DFT results

zinc-blende MgSe | r²SCAN | lattice thermal conductivity at 300 K, averaged over x, y and z: 27.49 W/m-K | lattice thermal conductivity (κxx + κyy + κzz)/3 at 300 K with one isotope per element: 30.52 W/m-K
Ba2ZrSnO6 [Fm-3m], at 4 GPa | PET-MAD-S 1.6+D3(BJ) (machine-learned potential) | lattice thermal conductivity at 300 K, averaged over x, y and z: 11.37 W/m-K | lattice thermal conductivity (κxx + κyy + κzz)/3 at 300 K with one isotope per element: 11.54 W/m-K
CaCd3F8 (calcium cadmium fluoride) [No. 221] | PBEsol (remark: doubtful: two programs disagree under PBEsol) | lattice thermal conductivity at 300 K, averaged over x, y and z: 3.451 W/m-K | lattice thermal conductivity (κxx + κyy + κzz)/3 at 300 K with one isotope per element: 3.459 W/m-K
Al6PAs5 [No. 21], -0.75% biaxial strain in the (001) plane | PET-MAD-S 1.6 (machine-learned potential) | lattice thermal conductivity at 300 K, averaged over x, y and z: 52.97 W/m-K | lattice thermal conductivity (κxx + κyy + κzz)/3 at 300 K with one isotope per element: 52.97 W/m-K
HfSi2GeO8 [No. 35] | r²SCAN (remark: doubtful) | lattice thermal conductivity at 300 K, averaged over x, y and z: 7.622 W/m-K | lattice thermal conductivity (κxx + κyy + κzz)/3 at 300 K with one isotope per element: 7.667 W/m-K
Ga2AlN3 [I-4m2], at 2.5 GPa | PET-OMAD-S (machine-learned potential) | lattice thermal conductivity at 300 K, averaged over x, y and z: 112.4 W/m-K | κL (⊥ c, 300 K): 124.5 W/m-K | lattice thermal conductivity (κxx + κyy + κzz)/3 at 300 K with one isotope per element: 122.7 W/m-K
NaYS2 (sodium yttrium sulfide) [No. 160] | r²SCAN | lattice thermal conductivity at 300 K, averaged over x, y and z: 4.092 W/m-K | κL (⊥ c, 300 K): 5.232 W/m-K | phonon thermal conductivity along the c-axis at 300 K: 1.811 W/m-K | lattice thermal conductivity (κxx + κyy + κzz)/3 at 300 K with one isotope per element: 4.102 W/m-K
CdHg3S4 (cadmium mercury sulfide) [No. 215] | PBEsol | lattice thermal conductivity at 300 K, averaged over x, y and z: 1.261 W/m-K | lattice thermal conductivity (κxx + κyy + κzz)/3 at 300 K with one isotope per element: 1.269 W/m-K
PbSiS4 [I-4] | PBEsol (remark: doubtful: two programs disagree under PBEsol) | lattice thermal conductivity at 300 K, averaged over x, y and z: 2.264 W/m-K | κL (⊥ c, 300 K): 2.003 W/m-K | lattice thermal conductivity (κxx + κyy + κzz)/3 at 300 K with one isotope per element: 2.275 W/m-K
Ga8P7As [R3m] | PET-OMAD-S (machine-learned potential) | lattice thermal conductivity at 300 K, averaged over x, y and z: 37.74 W/m-K | κL (⊥ c, 300 K): 42.75 W/m-K | phonon thermal conductivity along the c-axis at 300 K: 27.71 W/m-K | lattice thermal conductivity (κxx + κyy + κzz)/3 at 300 K with one isotope per element: 39.59 W/m-K
MgZnO2 (magnesium zinc oxide) [No. 65], -1.5% biaxial strain in the (001) plane | PET-OMAD-S (machine-learned potential) | lattice thermal conductivity at 300 K, averaged over x, y and z: 22.76 W/m-K | lattice thermal conductivity (κxx + κyy + κzz)/3 at 300 K with one isotope per element: 24.08 W/m-K
B4PAsSb2 [No. 38], +0.75% biaxial strain in the (010) plane | PET-MAD-S 1.6+D3(BJ) (machine-learned potential) | lattice thermal conductivity at 300 K, averaged over x, y and z: 141.2 W/m-K | lattice thermal conductivity (κxx + κyy + κzz)/3 at 300 K with one isotope per element: 165.9 W/m-K